Relaxed structures from a DFT study of Sc on Hf's site in HfSiO4 (I41/amd)

They can include metastable forms and reference structures, such as a clean host or a free molecule. Learned potentials proposed many of the starting structures, and made any amorphous part.

A periodic cell (Hf29O120ScSi30, charge -1), relaxed in HSE06:
180
Lattice="9.8718 3.2906 8.9562 3.2906 -9.8718 -8.9562 -3.2906 9.8718 -8.9562" pbc="T T T"
O -0.001 0.426 -16.757
Si 0 1.633 -15.677
O 1.219 -1.634 -15.249
O 1.212 1.635 -14.599
Hf 3.291 1.645 -14.181
O 3.301 -0.433 -13.763
O 0.011 3.717 -13.112
Si 3.303 -1.645 -12.684
Hf -0.003 1.648 -12.688
O 2.079 -4.938 -12.268
O 2.08 1.64 -12.274
O 4.501 1.65 -12.274
O 2.084 -1.645 -11.613
O 4.51 -1.646 -11.604
Si 3.292 -4.94 -11.194
Si 3.291 1.645 -11.196
Hf -0.036 4.935 -11.18
O 0.001 0.43 -10.778
O 6.574 0.442 -10.784
O 0.008 2.849 -10.784
O 6.581 2.86 -10.778
O 3.291 -6.15 -10.116
O 3.29 -3.728 -10.117
O 3.29 0.434 -10.119
O 3.291 2.856 -10.119
Hf 3.289 -8.236 -9.699
Hf 3.3 -1.647 -9.706
Si 0.002 1.644 -9.702
Si 6.58 1.647 -9.702
Hf 3.281 4.938 -9.706
O 1.214 -1.645 -9.29
O 5.355 -1.645 -9.271
O -1.194 4.936 -9.302
O 1.226 4.936 -9.271
O 5.367 4.936 -9.29
O 5.366 -4.937 -8.627
O 1.215 1.646 -8.626
O 5.366 1.645 -8.626
O 7.785 1.653 -8.621
O -1.204 8.234 -8.621
Hf 3.29 -4.94 -8.207
Si 6.589 -1.645 -8.215
Hf 3.291 1.645 -8.209
Si -0.007 4.936 -8.215
Si 6.577 4.935 -8.212
O 3.29 -7.02 -7.792
O 3.287 -2.859 -7.793
O 3.286 -0.433 -7.793
O 3.295 3.723 -7.793
O 3.294 6.15 -7.793
O 6.582 -2.855 -7.128
O 6.583 -0.435 -7.129
O -0.002 3.725 -7.129
O 6.575 3.725 -7.133
O -0.001 6.146 -7.129
O 6.58 6.148 -7.137
Hf 6.584 -4.933 -6.717
Si 3.291 -1.646 -6.718
Hf -0.005 1.647 -6.717
Hf 6.586 1.644 -6.717
Si 3.29 4.936 -6.718
Hf -0.003 8.224 -6.717
O 2.082 -4.938 -6.303
O 4.503 -4.937 -6.305
O 2.079 1.647 -6.301
O 4.502 1.644 -6.301
O 8.656 1.656 -6.294
O 2.079 8.227 -6.305
O 4.499 8.229 -6.303
O 2.079 -1.645 -5.641
O 4.503 -1.642 -5.641
O 8.662 -1.645 -5.626
O 2.079 4.933 -5.642
O 4.502 4.936 -5.641
O 8.66 4.929 -5.643
Si 3.294 -4.937 -5.223
Hf 6.586 -1.645 -5.227
Si 3.291 1.645 -5.224
Si 9.873 1.648 -5.226
Hf -0.005 4.936 -5.227
Hf 6.581 4.941 -5.222
Si 3.288 8.228 -5.223
O 6.571 -6.148 -4.806
O 6.574 -3.724 -4.806
O 0.003 0.433 -4.807
O 6.581 0.434 -4.808
O 0 2.856 -4.808
O 6.578 2.857 -4.807
O 0.007 7.015 -4.806
O 6.581 7.016 -4.823
O 3.301 -3.72 -4.155
O 3.28 7.011 -4.155
O 3.28 9.445 -4.156
O 9.87 -3.728 -4.146
O 3.289 0.434 -4.148
O 9.874 0.437 -4.146
O 3.292 2.857 -4.148
O 9.873 2.857 -4.144
Si 6.569 -4.936 -3.728
Hf 3.289 -1.651 -3.732
Hf 9.872 -1.645 -3.738
Si -0.001 1.645 -3.731
Si 6.582 1.646 -3.731
Hf 3.292 4.941 -3.732
Si 6.581 8.227 -3.73
O 1.211 -1.647 -3.32
O 5.37 -1.639 -3.316
O 7.793 -1.644 -3.312
O 1.211 4.93 -3.316
O 5.371 4.938 -3.32
O 7.791 4.937 -3.32
O 7.788 -4.936 -2.657
O 1.213 1.65 -2.656
O 5.369 1.641 -2.656
O 7.795 1.641 -2.656
O 5.345 8.227 -2.703
O 7.817 8.226 -2.703
O 5.362 -4.935 -2.648
Hf 9.868 -4.936 -2.242
Si 6.58 -1.641 -2.237
Hf 3.291 1.645 -2.24
Hf 9.875 1.645 -2.242
Si 6.581 4.943 -2.234
Hf 3.327 8.227 -2.224
O 9.87 -2.857 -1.823
O 3.299 -2.849 -1.828
O 3.29 -0.43 -1.823
O 9.874 -0.433 -1.823
O 3.291 3.721 -1.823
O 3.283 6.14 -1.828
O 6.581 -2.854 -1.161
O 6.581 -0.431 -1.159
O 6.581 3.71 -1.178
O 6.581 6.13 -1.147
O 6.581 10.323 -1.147
Si 3.292 -1.644 -0.747
Si 9.872 -1.645 -0.746
Hf 6.583 1.655 -0.743
Si 3.289 4.934 -0.747
Sc 6.581 8.226 -0.747
O 11.08 -4.936 -0.332
O 2.08 1.646 -0.33
O 4.501 1.645 -0.33
O 8.663 1.645 -0.332
O 4.485 8.226 -0.346
O 4.506 -1.645 0.329
O 8.66 -1.643 0.33
O 11.084 -1.647 0.33
O 4.494 4.928 0.335
O 8.668 4.928 0.335
Hf 6.581 -1.642 0.749
Si 3.291 1.645 0.747
Si 9.876 1.646 0.745
Hf 6.581 4.972 0.731
Hf 6.582 11.481 0.731
O 6.581 0.439 1.164
O 6.582 2.865 1.155
O 6.581 6.99 1.21
O 6.581 9.463 1.21
O 3.295 0.434 1.825
O 9.873 0.433 1.819
O 3.286 2.856 1.825
O 9.878 2.856 1.823
Hf 9.872 -1.645 2.245
Si 6.581 1.658 2.235
Si 6.581 8.227 2.237
O 5.362 4.925 2.663
O 7.797 4.925 2.662
O 5.369 1.655 3.314
O 7.793 1.652 3.313
O 7.791 8.227 3.331
Hf 9.872 1.64 3.734
Si 6.58 4.933 3.73
O 9.872 -0.435 4.133
O 6.58 3.724 4.813
Hf 6.584 1.643 5.224
O 8.662 1.644 5.636
O 8.658 4.94 6.3
Si 9.872 1.638 6.722
O 9.872 2.871 7.779

A periodic cell (Hf29O120ScSi30, charge +1, net moment 2 μB), relaxed in HSE06:
180
Lattice="9.8718 3.2906 8.9562 3.2906 -9.8718 -8.9562 -3.2906 9.8718 -8.9562" pbc="T T T"
O -0.004 0.427 -16.829
Si -0.005 1.606 -15.702
O 1.234 -1.661 -15.191
O 1.203 1.611 -14.617
Hf 3.275 1.641 -14.19
O 3.308 -0.43 -13.763
O -0.009 3.72 -13.11
Si 3.298 -1.643 -12.688
Hf -0.004 1.64 -12.696
O 2.081 -4.925 -12.271
O 2.073 1.649 -12.282
O 4.501 1.643 -12.27
O 2.084 -1.641 -11.613
O 4.508 -1.64 -11.606
Si 3.293 -4.909 -11.199
Si 3.279 1.649 -11.201
Hf -0.002 4.939 -11.194
O -0.002 0.438 -10.782
O 6.578 0.426 -10.766
O -0.009 2.862 -10.784
O 6.546 2.872 -10.787
O 3.278 -6.122 -10.118
O 3.295 -3.709 -10.114
O 3.288 0.443 -10.118
O 3.29 2.859 -10.121
Si 6.468 1.657 -9.757
Hf 3.309 -8.135 -9.672
Hf 3.293 -1.636 -9.705
Si -0.01 1.651 -9.709
Hf 3.279 4.938 -9.698
O 1.216 -1.641 -9.292
O 5.373 -1.639 -9.284
O -1.214 4.943 -9.283
O 1.207 4.934 -9.284
O 5.368 4.931 -9.291
O 7.807 1.679 -8.703
O 5.366 -4.935 -8.625
O 5.362 1.644 -8.607
O 1.201 1.651 -8.627
O -1.2 8.263 -8.616
Hf 3.291 -4.912 -8.195
Si 6.587 -1.64 -8.212
Hf 3.258 1.649 -8.207
Si -0.003 4.938 -8.205
Si 6.589 4.929 -8.223
O 3.29 -7.01 -7.786
O 3.297 -2.846 -7.793
O 3.292 -0.424 -7.794
O 3.289 3.72 -7.796
O 3.293 6.142 -7.793
O 6.617 -0.404 -7.157
O 6.634 3.666 -7.199
O 6.58 -2.842 -7.125
O -0.002 3.725 -7.127
O -0.002 6.149 -7.127
O 6.579 6.116 -7.12
Hf 6.581 -4.934 -6.717
Si 3.3 -1.635 -6.717
Hf -0.011 1.646 -6.725
Si 3.295 4.93 -6.717
Hf 0.008 8.23 -6.713
Hf 6.557 1.632 -6.645
O 2.079 -4.931 -6.303
O 4.501 -4.929 -6.302
O 4.491 1.64 -6.293
O 8.64 1.636 -6.272
O 2.069 1.653 -6.3
O 2.085 8.221 -6.305
O 4.507 8.222 -6.302
O 4.518 4.915 -5.651
O 8.657 4.9 -5.661
O 8.662 -1.664 -5.629
O 2.086 -1.646 -5.644
O 4.513 -1.629 -5.642
O 2.087 4.93 -5.635
Si 3.29 -4.936 -5.224
Hf 6.588 -1.658 -5.213
Si 3.278 1.644 -5.218
Si 9.856 1.639 -5.204
Hf 0.002 4.941 -5.222
Hf 6.589 4.943 -5.215
Si 3.294 8.22 -5.227
O 6.575 -6.151 -4.81
O 6.576 -3.727 -4.808
O 0.03 0.415 -4.811
O 6.566 0.432 -4.794
O -0.023 2.848 -4.796
O 6.561 2.855 -4.806
O 0.021 7.012 -4.802
O 6.587 7.014 -4.8
O 3.283 9.434 -4.15
O 3.295 -3.725 -4.146
O 9.902 -3.738 -4.133
O 3.276 0.432 -4.143
O 9.857 0.428 -4.127
O 3.297 2.856 -4.145
O 9.86 2.854 -4.131
O 3.303 7.01 -4.147
Si 6.571 -4.941 -3.733
Hf 3.296 -1.648 -3.729
Hf 9.874 -1.639 -3.728
Si 0.045 1.625 -3.742
Si 6.579 1.647 -3.717
Hf 3.294 4.928 -3.733
Si 6.582 8.236 -3.732
O 1.2 -1.675 -3.336
O 5.371 -1.651 -3.315
O 7.793 -1.655 -3.315
O 1.216 4.939 -3.313
O 5.371 4.947 -3.319
O 7.79 4.943 -3.324
O 5.365 -4.939 -2.652
O 7.787 -4.934 -2.658
O 1.232 1.697 -2.653
O 7.792 1.652 -2.651
O 5.372 8.262 -2.651
O 5.369 1.647 -2.647
O 7.787 8.263 -2.646
Hf 9.839 -4.918 -2.243
Si 6.583 -1.648 -2.236
Hf 3.3 1.647 -2.235
Hf 9.876 1.648 -2.236
Si 6.581 4.951 -2.239
Hf 3.291 8.202 -2.242
O 3.287 -2.854 -1.821
O 9.879 -2.856 -1.827
O 3.279 -0.434 -1.827
O 9.874 -0.435 -1.816
O 3.296 3.726 -1.822
O 3.291 6.146 -1.822
O 6.584 -2.861 -1.16
O 6.587 -0.434 -1.165
O 6.579 3.737 -1.166
O 6.581 6.167 -1.166
O 6.562 10.408 -1.125
Si 3.293 -1.641 -0.741
Si 9.876 -1.646 -0.743
Hf 6.582 1.647 -0.749
Si 3.289 4.935 -0.743
Hf 6.585 8.245 -0.732
O 11.08 -4.904 -0.355
O 2.082 1.648 -0.329
O 4.503 1.644 -0.331
O 8.66 1.647 -0.335
O 4.505 8.228 -0.337
O 8.666 -1.66 0.334
O 11.086 -1.655 0.335
O 4.513 -1.648 0.327
O 4.498 4.943 0.336
O 8.656 4.938 0.33
Hf 6.582 -1.65 0.744
Si 3.296 1.646 0.749
Si 9.874 1.644 0.735
Hf 6.577 4.935 0.741
Sc 6.705 11.449 0.911
O 6.568 2.857 1.149
O 6.578 0.43 1.151
O 6.584 6.998 1.164
O 6.57 9.406 1.163
O 3.3 0.438 1.828
O 9.876 0.429 1.811
O 3.287 2.86 1.823
O 9.874 2.854 1.815
Hf 9.872 -1.655 2.235
Si 6.573 1.644 2.219
Si 6.581 8.205 2.245
O 5.368 4.942 2.661
O 7.794 4.92 2.654
O 5.365 1.645 3.307
O 7.785 1.648 3.292
O 7.792 8.219 3.324
Hf 9.877 1.632 3.689
Si 6.585 4.931 3.73
O 9.872 -0.438 4.129
O 6.577 3.718 4.807
Hf 6.557 1.639 5.169
O 8.627 1.594 5.587
O 8.69 4.843 6.31
Si 9.834 1.601 6.642
O 9.691 3.015 7.513

A periodic cell (Hf29O120ScSi30, net moment 1 μB), relaxed in HSE06:
180
Lattice="9.8718 3.2906 8.9562 3.2906 -9.8718 -8.9562 -3.2906 9.8718 -8.9562" pbc="T T T"
O 0.004 0.441 -16.826
Si -0.001 1.613 -15.701
O 1.225 -1.66 -15.202
O 1.206 1.62 -14.614
Hf 3.281 1.642 -14.188
O 3.296 -0.43 -13.767
O -0.005 3.722 -13.112
Si 3.294 -1.643 -12.693
Hf -0.003 1.64 -12.697
O 2.081 -4.93 -12.269
O 4.493 1.649 -12.275
O 2.072 1.651 -12.281
O 2.084 -1.644 -11.613
O 4.504 -1.638 -11.611
Si 3.293 -4.913 -11.198
Si 3.281 1.652 -11.2
Hf -0.004 4.941 -11.196
O 0.001 0.437 -10.778
O 6.59 0.436 -10.785
O -0.001 2.861 -10.785
O 6.59 2.851 -10.783
O 3.279 -6.125 -10.116
O 3.295 -3.711 -10.116
O 3.282 0.44 -10.124
O 3.284 2.863 -10.123
Hf 3.305 -8.144 -9.667
Hf 3.295 -1.632 -9.709
Si 6.599 1.642 -9.693
Si 0.002 1.651 -9.706
Hf 3.281 4.938 -9.7
O 1.215 -1.645 -9.292
O 5.373 -1.639 -9.289
O -1.213 4.932 -9.29
O 1.207 4.938 -9.286
O 5.368 4.932 -9.292
O 5.367 -4.936 -8.629
O 5.364 1.643 -8.639
O 1.213 1.652 -8.626
O 7.792 1.652 -8.606
O -1.242 8.268 -8.629
Hf 3.289 -4.912 -8.199
Si 6.584 -1.644 -8.211
Hf 3.299 1.651 -8.213
Si -0.005 4.937 -8.209
Si 6.581 4.939 -8.214
O 3.293 -7.002 -7.785
O 3.297 -2.847 -7.798
O 3.294 -0.426 -7.8
O 3.29 3.728 -7.797
O 3.286 6.147 -7.796
O 6.583 -2.859 -7.136
O 6.584 -0.439 -7.128
O -0.001 3.725 -7.129
O 6.575 3.73 -7.137
O -0.01 6.148 -7.133
O 6.58 6.149 -7.134
Hf 6.585 -4.933 -6.717
Si 3.298 -1.635 -6.722
Hf 0.005 1.648 -6.726
Hf 6.602 1.646 -6.731
Si 3.289 4.937 -6.717
Hf -0.029 8.233 -6.732
O 2.078 -4.925 -6.304
O 4.502 -4.927 -6.304
O 4.508 1.645 -6.312
O 2.081 1.656 -6.3
O 2.068 8.223 -6.312
O 4.494 8.227 -6.306
O 8.642 1.633 -6.241
O 2.083 -1.643 -5.653
O 8.662 4.908 -5.66
O 8.665 -1.67 -5.628
O 4.505 -1.643 -5.641
O 2.078 4.931 -5.64
O 4.502 4.942 -5.642
Si 3.29 -4.935 -5.226
Hf 6.585 -1.642 -5.225
Si 3.302 1.65 -5.231
Si 9.872 1.636 -5.199
Hf -0.001 4.943 -5.223
Hf 6.582 4.931 -5.23
Si 3.278 8.224 -5.233
O 6.574 -6.148 -4.811
O 6.58 -3.725 -4.81
O 0.033 0.419 -4.811
O 6.575 0.428 -4.804
O -0.02 2.85 -4.797
O 6.573 2.861 -4.808
O 0.011 7.011 -4.804
O 6.583 7.014 -4.809
O 3.293 0.437 -4.153
O 3.31 2.861 -4.153
O 3.277 9.437 -4.156
O 3.295 -3.724 -4.148
O 9.905 -3.745 -4.131
O 9.873 0.424 -4.121
O 9.873 2.852 -4.125
O 3.289 7.017 -4.15
Si 6.575 -4.937 -3.735
Hf 3.299 -1.645 -3.736
Hf 9.872 -1.65 -3.725
Si 0.043 1.629 -3.74
Si 6.585 1.646 -3.738
Hf 3.296 4.939 -3.733
Si 6.581 8.229 -3.736
O 1.212 -1.676 -3.351
O 7.794 -1.654 -3.312
O 5.369 -1.648 -3.316
O 1.215 4.938 -3.314
O 5.372 4.946 -3.318
O 7.794 4.943 -3.323
O 5.366 -4.933 -2.655
O 7.79 -4.939 -2.658
O 5.376 1.647 -2.655
O 7.794 1.647 -2.656
O 1.237 1.697 -2.658
O 7.79 8.247 -2.656
O 5.372 8.25 -2.655
Hf 9.849 -4.95 -2.234
Si 6.58 -1.647 -2.239
Hf 9.875 1.644 -2.237
Hf 3.305 1.65 -2.245
Si 6.584 4.949 -2.242
Hf 3.291 8.231 -2.242
O 3.275 -2.852 -1.825
O 9.879 -2.866 -1.823
O 3.269 -0.431 -1.835
O 9.871 -0.44 -1.816
O 3.298 3.73 -1.826
O 3.292 6.152 -1.824
O 6.578 -2.859 -1.162
O 6.579 -0.434 -1.165
O 6.584 3.734 -1.168
O 6.584 6.162 -1.165
O 6.589 10.367 -1.158
Hf 6.582 1.647 -0.755
Si 9.87 -1.653 -0.743
Si 3.258 -1.638 -0.742
Si 3.292 4.94 -0.747
Hf 6.582 8.246 -0.732
O 11.08 -4.912 -0.34
O 4.503 1.646 -0.337
O 8.659 1.646 -0.336
O 2.084 1.657 -0.335
O 4.503 8.225 -0.334
O 8.656 -1.655 0.331
O 4.488 -1.645 0.32
O 11.083 -1.648 0.333
O 4.502 4.938 0.332
O 8.664 4.939 0.33
Hf 6.564 -1.645 0.743
Si 3.296 1.649 0.744
Si 9.873 1.646 0.734
Hf 6.583 4.931 0.74
Sc 6.563 11.446 0.883
O 6.573 0.433 1.153
O 6.572 2.855 1.151
O 6.586 6.987 1.168
O 6.579 9.393 1.16
O 3.297 0.442 1.822
O 9.872 0.433 1.811
O 3.29 2.862 1.819
O 9.874 2.857 1.812
Hf 9.864 -1.651 2.236
Si 6.573 1.644 2.229
Si 6.583 8.2 2.244
O 5.374 4.934 2.662
O 7.801 4.915 2.655
O 5.364 1.647 3.311
O 7.788 1.647 3.297
O 7.793 8.21 3.326
Hf 9.873 1.636 3.69
Si 6.591 4.924 3.733
O 9.869 -0.437 4.133
O 6.581 3.713 4.812
Hf 6.556 1.636 5.215
O 8.645 1.604 5.589
O 8.696 4.848 6.317
Si 9.856 1.58 6.639
O 9.736 2.987 7.528

A periodic cell (Hf29O120ScSi30, charge -1), relaxed in HSE06:
180
Lattice="9.8718 3.2906 8.9562 3.2906 -9.8718 -8.9562 -3.2906 9.8718 -8.9562" pbc="T T T"
O -0.001 0.45 -16.767
Si 0 1.637 -15.68
O 1.235 -1.647 -15.211
O 1.21 1.643 -14.594
Hf 3.289 1.639 -14.182
O 3.3 -0.43 -13.759
O 0.002 3.723 -13.106
Si 3.293 -1.648 -12.691
Hf 0 1.639 -12.692
O 2.078 -4.944 -12.271
O 2.079 1.644 -12.273
O 4.502 1.648 -12.272
O 2.082 -1.649 -11.611
O 4.502 -1.647 -11.608
Si 3.29 -4.949 -11.193
Si 3.29 1.644 -11.196
Hf -0.006 4.936 -11.197
O 0.001 0.432 -10.776
O 6.581 0.435 -10.785
O 0.005 2.855 -10.781
O 6.582 2.855 -10.785
O 3.289 -6.156 -10.113
O 3.29 -3.731 -10.122
O 3.286 0.431 -10.121
O 3.285 2.857 -10.121
Hf 3.29 -8.264 -9.689
Hf 3.29 -1.65 -9.706
Si 0.003 1.646 -9.702
Si 6.588 1.645 -9.698
Hf 3.29 4.935 -9.705
O 1.211 -1.648 -9.288
O 5.365 -1.647 -9.287
O -1.205 4.927 -9.293
O 1.214 4.936 -9.288
O 5.366 4.934 -9.288
O 5.37 -4.937 -8.627
O 1.214 1.645 -8.624
O 5.355 1.644 -8.642
O 7.775 1.644 -8.612
O -1.195 8.226 -8.612
Hf 3.288 -4.946 -8.214
Si 6.579 -1.648 -8.211
Hf 3.299 1.643 -8.208
Si 0.001 4.933 -8.212
Si 6.579 4.937 -8.212
O 3.29 -7.002 -7.78
O 3.29 -2.861 -7.798
O 3.29 -0.438 -7.797
O 3.29 3.724 -7.795
O 3.29 6.146 -7.795
O 6.581 -2.861 -7.135
O 6.572 -0.442 -7.129
O 0 3.72 -7.136
O 6.573 3.731 -7.13
O 0.007 6.139 -7.13
O 6.58 6.15 -7.136
Hf 6.58 -4.937 -6.718
Si 3.291 -1.65 -6.72
Hf 0.003 1.644 -6.716
Hf 6.617 1.645 -6.734
Si 3.29 4.935 -6.718
Hf -0.037 8.225 -6.734
O 2.076 -4.933 -6.302
O 4.502 -4.932 -6.302
O 2.084 1.644 -6.301
O 4.509 1.644 -6.309
O 8.635 1.645 -6.255
O 2.071 8.226 -6.31
O 4.496 8.226 -6.301
O 4.501 -1.652 -5.641
O 2.078 -1.648 -5.646
O 8.66 -1.645 -5.637
O 2.079 4.93 -5.64
O 4.501 4.94 -5.64
O 8.661 4.934 -5.637
Si 3.289 -4.937 -5.227
Hf 6.582 -1.641 -5.225
Si 3.302 1.644 -5.229
Si 9.871 1.644 -5.227
Hf -0.004 4.938 -5.225
Hf 6.583 4.932 -5.225
Si 3.277 8.225 -5.23
O 6.579 -6.149 -4.81
O 6.582 -3.725 -4.81
O 0.002 0.436 -4.812
O 6.57 0.428 -4.802
O 0 2.856 -4.814
O 6.57 2.863 -4.802
O 0.01 7.007 -4.802
O 6.58 7.014 -4.814
O 9.868 -3.725 -4.15
O 3.297 0.433 -4.152
O 3.3 2.856 -4.151
O 3.28 7.014 -4.151
O 3.283 9.437 -4.152
O 3.29 -3.726 -4.15
O 9.871 0.434 -4.134
O 9.871 2.854 -4.134
Si 6.581 -4.937 -3.733
Hf 3.285 -1.647 -3.731
Hf 9.871 -1.641 -3.736
Si 0.001 1.647 -3.731
Si 6.577 1.646 -3.735
Hf 3.29 4.935 -3.733
Si 6.579 8.223 -3.731
O 1.209 -1.646 -3.332
O 5.369 -1.649 -3.316
O 7.792 -1.646 -3.317
O 1.211 4.925 -3.315
O 5.369 4.945 -3.315
O 7.792 4.942 -3.315
O 5.369 -4.935 -2.656
O 7.792 -4.939 -2.656
O 5.368 1.645 -2.652
O 7.789 1.647 -2.655
O 1.218 1.655 -2.664
O 5.362 8.215 -2.664
O 7.796 8.215 -2.664
Hf 9.876 -4.938 -2.241
Si 6.58 -1.646 -2.24
Hf 3.287 1.641 -2.241
Hf 9.871 1.644 -2.246
Si 6.58 4.947 -2.237
Hf 3.293 8.228 -2.241
O 3.288 -2.857 -1.829
O 9.865 -2.857 -1.825
O 3.289 -0.436 -1.829
O 9.869 -0.434 -1.82
O 3.295 3.724 -1.826
O 3.285 6.146 -1.826
O 6.585 -2.859 -1.164
O 6.584 -0.433 -1.165
O 6.581 3.729 -1.166
O 6.581 6.154 -1.157
O 6.58 10.28 -1.212
Hf 6.58 1.648 -0.75
Si 3.282 -1.647 -0.742
Si 9.867 -1.647 -0.746
Si 3.29 4.935 -0.749
Hf 6.58 8.262 -0.733
O 11.075 -4.929 -0.337
O 4.505 1.645 -0.331
O 8.659 1.646 -0.331
O 2.086 1.652 -0.337
O 4.494 8.218 -0.337
O 4.516 -1.646 0.314
O 8.657 -1.647 0.332
O 11.079 -1.646 0.33
O 4.501 4.935 0.329
O 8.663 4.935 0.33
Hf 6.571 -1.645 0.748
Si 3.291 1.646 0.745
Si 9.871 1.644 0.745
Hf 6.582 4.944 0.742
Sc 6.58 11.516 0.745
O 6.58 9.42 1.146
O 6.581 0.436 1.16
O 6.58 2.859 1.158
O 6.58 7 1.176
O 3.298 0.44 1.827
O 9.869 0.432 1.821
O 3.289 2.859 1.821
O 9.873 2.856 1.821
Hf 9.867 -1.646 2.24
Si 6.579 1.648 2.236
Si 6.58 8.233 2.232
O 5.368 4.93 2.654
O 7.794 4.931 2.655
O 7.792 1.646 3.31
O 5.37 1.65 3.315
O 7.79 8.227 3.319
Hf 9.871 1.644 3.736
Si 6.581 4.935 3.73
O 9.869 -0.438 4.145
O 6.581 3.724 4.807
Hf 6.586 1.645 5.226
O 8.661 1.644 5.624
O 8.655 4.945 6.292
Si 9.871 1.644 6.717
O 9.871 2.881 7.744
